With DFT (PBEsol), we obtain for RuN in P-62m a density of states N(E) averaged over approximately EF ± 0.2 eV of 0.927 states/eV per atom.
With DFT (PBE), we obtain for rhombohedral Li2ZrTeO6 in R3 ((0001) biaxial strain, ε = -1.6%) a lowest zone-centre optic mode frequency (negative when imaginary) of 164.7 cm^-1, a one-third of the trace of the high-frequency dielectric tensor of 4.350, a long-wavelength refractive index n∞ averaged over polarisation directions of 2.086 and a signed birefringence (nε − nω) of 0.072.
Calculations on rhombohedral FeF3 with DFT (PBE) (remark: not the ground state) yield a density of 3.457 g/cm3, a mean distance to the closest neighbouring atom of 1.963 angstrom, a unit-cell edge length a of 5.258 angstrom, a unit-cell edge length c of 13.58 angstrom and an avg. NN distance at the Fe site (6 neighbors) of 1.963 angstrom. In the lab, it shows a density of 3.52 g/cm³ (D0_12) and a = 5.22, c = 13.35 Å (D0_12).
Calculations on trigonal LaIn2N3 in P-3m1 with DFT (PBE) yield a lowest zone-centre optic mode frequency (negative when imaginary) of 68.03 cm^-1.
Calculations on orthorhombic Ni4GeSi in Pmc2_1 with DFT (PBEsol) yield a longest center-to-vertex distance in the Si coordination polyhedron of 2.722 angstrom.
Calculations on cubic InSn in Pm-3m with r2SCAN meta-GGA (remark: doubtful: it includes the strain energy of another functional's geometry) yield a ΔE relative to C222 of 61.51 meV per atom.
Calculations on a sheet of W2MoS6 (+2.4% uniaxial strain in its plane, at right angles to a shortest lattice vector) with Stillinger-Weber (force field) yield a strain energy Es of 5.618 meV per atom and a uniaxial membrane stress (negative in compression) of 2.627 N/m.
With DFT (PBEsol), we obtain for cubic CuIn5Se8 in F-43m a formation energy per atom of -0.46 eV/atom.
With r2SCAN meta-GGA, we obtain for orthorhombic Ba3ZrTi2O9 in Pmm2 (uniaxially strained by -2% along [001]) an atomic volume of 13.5 Å3/atom.
Calculations on tetragonal Cd2SiO4 in I4/mmm with RPBE (remark: doubtful: it includes the strain energy of another functional's geometry) yield a formation energy per atom of -1.38 eV/atom.
Calculations on monoclinic RuNiCu4Al6 in P2/m with DFT-LDA yield a density of states N(E) averaged over approximately EF ± 0.4 eV of 0.308 states/eV per atom.
Calculations on cubic Ti2C in Fd-3m with DFT (PBE) yield a density of states N(E) averaged over approximately EF ± 0.4 eV of 0.526 states/eV per atom.